Calculated properties

CoNiCu3 (space group Imm2, no. 44) was studied in DFT (PBEsol), where its longest Co–X distance (X = first-shell neighbor) equals 2.517 Å.
Within DFT (PBEsol), Co2NiCu2 (space group C2/m, no. 12) (-2% strain applied along the [010] axis) is found to have a longest Co–X distance (X = first-shell neighbor) of 2.541 Å and an average transverse strain of 0.593 %.
Within DFT (r2SCAN), ZrCoSi (space group Pnma) (-3% biaxial strain in the (100) plane) is found to have a longest Co–X distance (X = first-shell neighbor) of 2.429 Å and a lattice strain perpendicular to the (100) planes of 2.274 %.
Co3CuNi4 (space group Cm) (+1.5% biaxial strain in the (001) plane) was studied in DFT (r2SCAN), where its longest Co–X distance (X = first-shell neighbor) equals 2.540 Å and its lattice strain perpendicular to the (001) planes equals -0.967 %.